First-principles data

DFT-PBE predicts that HfMoTiN3 [Imm2] (+1% biaxial strain in the (001) plane) has a first-shell Mo bond distance (max.) of 2.317 Å and a strain perpendicular to the (001) plane of -0.916 %.
PET-OMat-S (machine-learned potential) predicts that Ca3Pb [Pm-3m] (-1% biaxial strain in the (110) plane) has an energy difference ΔE with respect to the unstrained lattice of 1.174 meV atom⁻¹ and a mean in-plane stress σ∥ (positive = tensile) of -0.585 GPa.